DFT results

PbGeBrF3 [P3m1]
functional: r2SCAN with spin-orbit coupling
spin splitting at the valence edge in r2SCAN: 53 meV
spin splitting at the conduction edge in r2SCAN: 49 meV
Rashba coefficient of the conduction edge in r2SCAN: 0.78 eV Å
valley splitting of the valence edge in r2SCAN: 53 meV

Lu2Se2ClF [Cmcm]
functional: r2SCAN with spin-orbit coupling
spin splitting at the valence edge in r2SCAN: 0.000 meV
Rashba coefficient of the valence edge in r2SCAN: 0.00 eV Å
spin splitting at the conduction edge in r2SCAN: 0.000 meV
Rashba coefficient of the conduction edge in r2SCAN: 0.00 eV Å
valley splitting of the valence edge in r2SCAN: 0.000 meV

CsYTe2 [R-3m]
functional: r2SCAN with spin-orbit coupling
spin splitting at the valence edge in r2SCAN: 0.000 meV
Rashba coefficient of the valence edge in r2SCAN: 0.00 eV Å
spin splitting at the conduction edge in r2SCAN: 0.000 meV
Rashba coefficient of the conduction edge in r2SCAN: 0.00 eV Å
valley splitting of the valence edge in r2SCAN: 0.000 meV

Ag2PtBr6 [P-31m]
functional: r2SCAN with spin-orbit coupling
spin splitting at the valence edge in r2SCAN: 0.000 meV
Rashba coefficient of the valence edge in r2SCAN: 0.00 eV Å
spin splitting at the conduction edge in r2SCAN: 0.000 meV
Rashba coefficient of the conduction edge in r2SCAN: 0.00 eV Å
valley splitting of the valence edge in r2SCAN: 0.000 meV

Na6HSe2F [Fm-3m]
functional: r2SCAN with spin-orbit coupling
spin splitting at the valence edge in r2SCAN: 0.000 meV
Rashba coefficient of the valence edge in r2SCAN: 0.00 eV Å
spin splitting at the conduction edge in r2SCAN: 0.000 meV
Rashba coefficient of the conduction edge in r2SCAN: 0.00 eV Å
valley splitting of the valence edge in r2SCAN: 0.000 meV

CdS [P3m1]
functional: r2SCAN with spin-orbit coupling
spin splitting at the valence edge in r2SCAN: 0.000 meV
Rashba coefficient of the valence edge in r2SCAN: 0.03 eV Å
spin splitting at the conduction edge in r2SCAN: 0.000 meV
Rashba coefficient of the conduction edge in r2SCAN: 0.04 eV Å
valley splitting of the valence edge in r2SCAN: 0.000 meV

Na2PbSCl2 [I4/mmm]
functional: r2SCAN with spin-orbit coupling
spin splitting at the valence edge in r2SCAN: 0.000 meV
Rashba coefficient of the valence edge in r2SCAN: 0.00 eV Å
spin splitting at the conduction edge in r2SCAN: 0.000 meV
Rashba coefficient of the conduction edge in r2SCAN: 0.00 eV Å
valley splitting of the valence edge in r2SCAN: 0.000 meV

Cs4PbSe3 [Amm2]
functional: r2SCAN with spin-orbit coupling
spin splitting at the valence edge in r2SCAN: 2 meV
Rashba coefficient of the valence edge in r2SCAN: 0.08 eV Å
share of the valence edge's spins on one axis in r2SCAN: 94 %
spin splitting at the conduction edge in r2SCAN: 216 meV
Rashba coefficient of the conduction edge in r2SCAN: 0.73 eV Å

Bi2InPSe3 [P3m1]
functional: r2SCAN with spin-orbit coupling
spin splitting at the valence edge in r2SCAN: 147 meV
spin splitting at the conduction edge in r2SCAN: 316 meV
Rashba coefficient of the conduction edge in r2SCAN: 2.69 eV Å
share of the conduction edge's spins on one axis in r2SCAN: 50 %
overall share of the conduction edge's spins on one axis in r2SCAN: 50 %

CaPb2Br6 [Immm]
functional: r2SCAN with spin-orbit coupling
spin splitting at the valence edge in r2SCAN: 0.000 meV
Rashba coefficient of the valence edge in r2SCAN: 0.00 eV Å
spin splitting at the conduction edge in r2SCAN: 0.000 meV
Rashba coefficient of the conduction edge in r2SCAN: 0.00 eV Å
valley splitting of the valence edge in r2SCAN: 0.000 meV

CsK2Au3Bi2 [R-3m]
functional: r2SCAN with spin-orbit coupling
spin splitting at the valence edge in r2SCAN: 0.000 meV
Rashba coefficient of the valence edge in r2SCAN: 0.00 eV Å
spin splitting at the conduction edge in r2SCAN: 0.000 meV
Rashba coefficient of the conduction edge in r2SCAN: 0.00 eV Å
valley splitting of the valence edge in r2SCAN: 0.000 meV

ordered HfGeTe2.5Se0.5 [Cm]
functional: r2SCAN with spin-orbit coupling
spin splitting at the valence edge in r2SCAN: 3 meV
Rashba coefficient of the valence edge in r2SCAN: 0.16 eV Å
share of the valence edge's spins on one axis in r2SCAN: 96 %
overall share of the valence edge's spins on one axis in r2SCAN: 91 %
spin splitting at the conduction edge in r2SCAN: 0.000 meV